Simulation summary

TaAgZn2 in P4mm / DFT-PBEsol / lowest ω_opt(Γ) (< 0 if imaginary) 97.74 cm⁻¹ / phonon-induced electrical resistivity parallel to the basal plane at 300 K 9.280 micro-ohm cm / c-axis ρe-ph at 300 K 15.90 micro-ohm cm / dimensionless electron–phonon coupling λel-ph 0.242 / mean free path le of conduction electrons at 300 K 13.24 nm